Calculated properties

Calculations on CoCu2S4Sn (Fmm2) (+2% uniaxial strain along [001]) with PBE+U yield a maximum local spin moment of 2.405 μB.

Calculations on Fe6NbO16Pb4 (C2) with r²SCAN yield a maximum local spin moment of 3.810 μB.

Calculations on S4VZr (P-3m1) with r²SCAN yield a maximum local spin moment of 1.167 μB.

With GGA-PBE, we obtain for Fe3Ni8Si5 (Pm-3m) a maximum local spin moment of 2.670 μB.

Calculations on O8Ti3V (C2/m) (+1.5% uniaxial strain along [010]) with GGA-PBEsol yield a maximum local spin moment of 0.695 μB, an E_strained − E_unstrained of 2.561 meV atom⁻¹ and an axial stress under uniaxial loading (tensile positive) of 5.310 GPa.

With GGA-PBE, we obtain for MnFeP2O6 (Cm) (on the lattice of MnFeAs2O6) a maximum local spin moment of 3.598 μB.

Calculations on a sheet of CrSbS3 with HSE03 yield a maximum local spin moment of 3.261 μB.

Calculations on MnO4Sr2 (I4/mmm) (+1.12% shear strain between [100] and [001]) with LDA yield a maximum local spin moment of 2.398 μB, an E_strained − E_unstrained of 0.347 meV atom⁻¹ and a stress in shear of 0.827 GPa. In the lab, unstrained MnO4Sr2 (K2NiF4 type, I4/mmm) shows an ordered moment of 2.42 μB (for Mn, along c, neutron diffraction).

Calculations on Eu3Ga2Ni6 (Im-3m) with PBE+U yield a maximum local spin moment of 6.740 μB.

Calculations on CrNa2O19Ti8 (C2/m) with r²SCAN yield a maximum local spin moment of 2.210 μB.

With r²SCAN, we obtain for Co2In2O9Sr4 (Fmmm) a maximum local spin moment of 2.480 μB.

With r²SCAN, we obtain for Al2F9V (Cmcm) a maximum local spin moment of 1.840 μB.

Calculations on ClMn2P (R-3m) (at 3 GPa) with PBE+U yield a maximum local spin moment of 4.292 μB.

With HSE, we obtain for Mn2SeTe (P2/m) (+3% uniaxial strain along [001], other dimensions held) a maximum local spin moment of 4.502 μB.

Calculations on a sheet of RuFeCl6 with HSE (remark: doubtful) yield a maximum local spin moment of 4.076 μB.

Calculations on a nanosheet of Br4CoCr3S4 with GGA-PBE yield a maximum local spin moment of 2.848 μB.

Calculations on Cs2F6FeLi (P-3m1) with PBE+U yield a maximum local spin moment of 4.400 μB.

Calculations on BiMn2O7V (Cm) with PBE+U yield a maximum local spin moment of 3.854 μB.

With LDA, we obtain for CdHgS8Tm4 (F-43m) a maximum local spin moment of 1.587 μB.

Calculations on Fe4SbP10 (R3m) with GGA-PBE yield a maximum local spin moment of 2.010 μB.

Calculations on Cl3Cr (P3212) with LDA yield a maximum local spin moment of 2.716 μB. Experimentally, it has an ordered moment of 2.82 μB (for Cr, 4.2 K).

With GGA-PBEsol, we obtain for CrMo5N8Zr2 (P2/m) (+2.4% biaxial strain in the (001) plane) (remark: doubtful) a maximum local spin moment of 1.583 μB and an E_strained − E_unstrained of 21.10 meV atom⁻¹.

Calculations on FeGa2Te4 (P-42m) (at 1.5 GPa) with GGA-PBE yield a maximum local spin moment of 3.048 μB.

With PBE+U, we obtain for Ag3Eu2N4Ta (C2/c) a maximum local spin moment of 6.710 μB.